DFT-HSE06 predicts that AuIn5 (P4/mmm, #123) has a V/N of 24.8 Å3/atom.